Calculated properties

At the r²SCAN level, Al-site Fe (site 2 of 2) in In3AlAs4 (space group #8) (1/6 substitution) shows a ΔE_sub of 1.92 eV.
According to DFT-LDA, O-site H (site 3 of 4) in SrBi2O4 (space group #12) (1/16 substitution) (remark: doubtful: it includes the strain energy of another functional's geometry) has a ΔE_sub of 4.20 eV.
At the rev-vdW-DF2 level, Si substituting for Ge in Ru4Zn2GaGe (space group P4/mmm) (1 in 4) (remark: doubtful: it includes the strain energy of another functional's geometry) shows a ΔE_sub of -0.74 eV.
At the r²SCAN level, S-site Cl (site 1 of 2) in Ag2HgSnS3Se (space group #8) (1/12 substitution) shows a ΔE_sub of 0.08 eV.
At the optPBE-vdW level, P substituting for Sb in Ni9Zn2Sb (space group P4/mmm) (1 in 4) (remark: doubtful: it includes the strain energy of another functional's geometry) shows a ΔE_sub of -0.37 eV.
At the r²SCAN+D3(BJ) level, vanadium-site Ta in vanadium monoselenide (VSe) (space group #63) (1/16 substitution) (remark: doubtful: it includes the strain energy of another functional's geometry) shows a ΔE_sub of 1.99 eV.
According to PET-MAD-S 1.6 (machine-learned potential), Cl substituting for Se (site 3 of 7) in TiMo3Se7Te (space group P1) (1 in 14) (remark: doubtful: it includes the strain energy of another functional's geometry) has a ΔE_sub of 0.24 eV.
At the GGA-PBEsol level, Au-site Ni in Y2Rh3Au (space group #166) (1/4 substitution) shows a ΔE_sub of 0.11 eV.
At the PET-OMAD-S (machine-learned potential) level, As-site Se (site 1 of 3) in In6NP2As3 (space group #1) (1/12 substitution) shows a ΔE_sub of -0.85 eV.
At the r²SCAN level, O-site Si (next to 1 Mg and 3 Nb) in Mg3Nb6O11 (space group #164) (1/22 substitution) shows a ΔE_sub of 8.21 eV.
According to DFT-LDA, Cs-site Ba (site 1 of 2) in Cs3ReO4 (space group #121) (1/12 substitution) (remark: doubtful: it includes the strain energy of another functional's geometry) has a ΔE_sub of -0.42 eV.
At the SG4 level, P-site Si (site 4 of 8) in In3GaP4 (space group #160) (1/24 substitution) (remark: doubtful: it includes the strain energy of another functional's geometry) shows a ΔE_sub of 1.68 eV.